Task: estimate the DFT (PBEsol) result for ordered AlP₀.₅As₀.₂₅Sb₀.₂₅ (Amm2) (under biaxial strain of -1.5% in the (001) plane) (remark: without LO-TO splitting).
Answer: top optical phonon 422 cm⁻¹

Q: What does vdW-DF-cx give for ordered Hf₁.₅Zr₀.₅Sn (P4̄m2) (under biaxial strain of -1.5% in the (001) plane)?
A: The density of states within about 0.2 eV of the Fermi level is 0.647 states/eV per atom, the energy relative to the unstrained cell is 5.039 meV/atom and the mean in-plane stress, positive in tension is -2.298 GPa.

Experiment gives unstrained AlN (wurtzite, P63mc) a band gap of 6.1 eV (0 K).
Q: What does DFT (PBEsol) give for wurtzite AlN (-2.4% (112̄0) biaxial strain, out-of-plane dimension fixed)?
A: The calculated band gap is 4.4 eV.

Task: estimate the hybrid DFT (HSE06) result for ordered In₀.₄Al₀.₆Sb₀.₈As₀.₂ (R3m).
Answer: volume 30 Å³ per atom

Task: estimate the DFT (r2SCAN) result for ordered Sc₂S₀.₅Se₁.₅Te (R3m).
Answer: hole mass (harmonic mean over directions) 0.474 m_e

Q: What does r2SCAN+D3(BJ)-ATM+SOC give for rock salt HfN (under biaxial strain of +2% in the (111) plane)?
A: The resistivity times mean free path, ρλ (in the basal plane) is 6.972 10⁻¹⁶ Ω m², the resistivity times mean free path, ρλ (along c) is 7.002 10⁻¹⁶ Ω m², the energy relative to the unstrained cell is 13.72 meV/atom and the mean in-plane stress, positive in tension is 9.481 GPa.

Task: estimate the SOGGA result for Al4NP3 (Cm).
Answer: volume 17 Å³ per atom

Task: estimate the hybrid DFT (HSE06) result for ZrWNb₂ (Fm3̄m) (in the ZrWMo₂ lattice).
Answer: calculated band gap 0.0 eV